Compound  Space group  Functional  Volume per atom [Å^3/atom]
NbMoAl6  Cmmm  DFT (r2SCAN)  15.3
Ni$_{4}$TlPb$_{4}$Bi$_{8}$  Pm, monoclinic  DFT (r2SCAN)  29.7
Hf4Ta2C5  C2/m  DFT (r2SCAN)  13.0
Cd$_{4}$(BH$_{4}$)Br$_{7}$  P3m1, trigonal  r2SCAN+rVV10  21.7